{"formula": "Si vacancy with added 2 H near the interface of amorphous SiO2 on amorphous InGaZnO4", "case": "1.8 Å into the amorphous SiO2 from interface 1", "xc": "HSE06", "remark": "one site in one model; includes a wider rearrangement of the stack; not checked against measurements", "H binding energy, positive when bound, referenced to 2 separate H_i 4.1 Å into a-SiO2, E_F at the VBM of a-InGaZnO4 [eV]": 0.10, "interstitial-H binding energy (positive if bound) relative to 2 separate H_i 4.1 Å into amorphous SiO2, Fermi energy at the a-InGaZnO4 gap center [eV]": 2.50}